O3SrZn2 (space group No. 71) / PBEsol, with HSE06's band energies / momentum relaxation time of holes: 9 fs / hole mobility from full matrix elements, along the best axis: 31 cm²/(V s) / size of the Seebeck coefficient with 10¹⁸ holes per cm³, by that model: 600 μV/K / holes' density-of-states mass on HSE06's bands: 3.23 mₑ / weighted hole mobility, the mobility times the density-of-states mass to the power 3/2: 80 cm²/(V s)